Calculated properties

With DFT (r2SCAN), we obtain for a S dopant on an I site (S_I) (4-fold site) in barium iodide (P31m) (1 out of 18) a theoretical widest gap near the Fermi level of 2.226 eV and a theoretical gap between filled and empty levels of 1.058 eV. With v2-sregTM, we obtain for Ni3AgAl4 (P4/mmm) a theoretical band gap of 0.0 eV. With DFT (r2SCAN), we obtain for Pd7BiAs2 (Fmmm) a lattice constant a of 5.664 Å, a lattice constant b of 5.999 Å and a lattice constant c of 20.03 Å. With HSE12, we obtain for ordered Sn0.5Si0.25Ge0.25SSe (P-1) (remark: doubtful: it includes the strain energy of another functional's geometry) an energy of mixing from SnGeS2Se2 and SnSiS2Se2 in the C2/m structure of -1.196 meV/atom. Calculations on Cs2AgBiI2Br4 (I4/mmm) with PET-MAD-S 1.6 (machine-learned potential) yield a formation energy of -1.3 eV/atom. With SevenNet-l3i5 (machine-learned potential), we obtain for an Ag dopant on a Ti site (Ag_Ti) in NiAs-type titanium monosulfide (1 out of 18) a substitution energy of 3.2 eV. With hybrid DFT (HSE06), we obtain for a neutral Sr-on-Nb antisite defect (Sr_Nb) in double perovskite Sr2CoNbO6 (Fm-3m) (periodic cell with 40 atoms) a theoretical widest gap near the Fermi level of 1.482 eV, a theoretical gap between filled and empty levels of 1.482 eV, a net spin moment of the cell of 8.997 μB and a largest spin moment on one atom of 2.352 μB. Calculations on the neutral H interstitial (H_i) in La2PTe (R-3m) (pure-element reservoirs, 28-atom supercell) with OFR2 (remark: doubtful: it includes the strain energy of another functional's geometry) yield a formation energy of -0.2 eV. With hybrid DFT (HSE06), we obtain for a neutral Sn-site vacancy (V_Sn) (site 2 of 3) in ordered Sn0.5Ge0.5 (P-1) (periodic cell with 24 atoms) a density of states within about 0.4 eV of the Fermi level of 0.076 states/eV per atom. Calculations on K2AgAuTe2 (P-6m2) with MACE-MPA-0 (machine-learned potential) yield a shear modulus (Hill average) of 12.12 GPa, a Young's modulus (Hill average) of 31.01 GPa, an elastic constant C11 of 70.14 GPa, an elastic constant C12 of 36.83 GPa, an elastic constant C13 of 5.80 GPa and an elastic constant C33 of 22.21 GPa. With DFT-PBEsol, we obtain for a Hf dopant on a Zr site (Hf_Zr) in a sheet of ZrSe2I2 (dopant: Hf, 25%) a theoretical widest gap near the Fermi level of 1.334 eV and a theoretical gap between filled and empty levels of 1.334 eV. Calculations on PdPtAg2O4 (P2/m) with DFT (r2SCAN) (remark: doubtful: the gap is so narrow that the bands may be inverted) yield a mean electron effective mass of 0.81 m_e. Calculations on the (100) surface of ordered Mg0.4Cd0.6Se0.4Te0.6 (Imm2) (8.9 Å thick film) with r2SCAN+rVV10 (remark: doubtful: the cells may differ in a second way, such as a distortion that only some of them made, so their differences needn't come from the stated change) yield an ionization energy of 5.8 eV. With PET-OMat-S (machine-learned potential), we obtain for an In dopant on a Pt site (In_Pt) in orthorhombic platinum silicide (1 out of 16) a substitution energy of 3.2 eV. With DFT-PBEsol, we obtain for Pd at a substitutional site (Pd_Nb) in body-centered cubic niobium (1 out of 32) a substitution energy of -0.8 eV. With WC, we obtain for the (100) surface of ZrTi2GeO8 (Cmm2) (9.7 Å thick film) an ionization energy of 7.4 eV. With r2SCAN+D3(BJ), we obtain for a Ge dopant on a Ga site (Ge_Ga) (site 2 of 2) in In4Ga3Sb7 (I-4m2) (1 out of 6) (remark: doubtful: it includes the strain energy of another functional's geometry) a substitution energy of 1.2 eV. With HISS, we obtain for the (010) surface of Mg5Rh6Bi (Cmmm) (13.2 Å thick film) (remark: doubtful: it includes the strain energy of another functional's geometry) a surface energy of 1.8 J/m2. Calculations on ordered Cd0.6Zn0.4S0.4Te0.6 (Imm2) with Stillinger-Weber (force field) yield a lowest optical phonon at the zone centre (negative if imaginary) of 36.43 cm⁻¹. Calculations on the (110) surface of V4Mo5 (I4/mmm) (12.9 Å film) with DFT (r2SCAN) yield a mean distance to the nearest neighbour of 2.604 Å, a distance between the film's outermost nuclei of 10.74 Å and a shortest distance between two atoms of 2.548 Å. With hybrid DFT (HSE06), we obtain for the (100) surface of Hf4Fe (I4/m) (7.7 Å thick film) a work function of 3.5 eV. With HSEsol, we obtain for Ti2VMo2 (R-3m) a density of states within about 0.2 eV of the Fermi level of 0.911 states/eV per atom. With GW (G0W0 from r2SCAN), we obtain for an As dopant on an O site (As_O) (next to 2 Cd and 2 Zn) in ordered Cd0.2Zn0.8O (Imm2) (1 out of 15) (remark: doubtful) a theoretical widest gap near the Fermi level of 0.761 eV and a theoretical gap between filled and empty levels of 0.761 eV. Calculations on a Co dopant on a Mg site (Co_Mg) in akimotoite (magnesium metasilicate) (R-3) (1 out of 8) with B1WC yield a theoretical widest gap near the Fermi level of 3.854 eV, a theoretical gap between filled and empty levels of 3.854 eV, a net spin moment of the cell of 3 μB and a largest spin moment on one atom of 2.661 μB. Measurements on undoped MgSiO3 (enstatite, Pbca) find a band gap of 8.8 eV (300 K, normal-incidence specular reflectance).